Ni2Pd (P-3m1), +1% [0001] uniaxial strain; PBEsol; lattice constant a: 2.594 Å; lattice constant c: 6.228 Å; density: 10.24 g/cm³; mean distance to the nearest neighbour: 2.484 Å; shortest distance from Pd to its first shell of neighbours: 2.594 Å; longest distance from Pd to its first shell of neighbours: 2.627 Å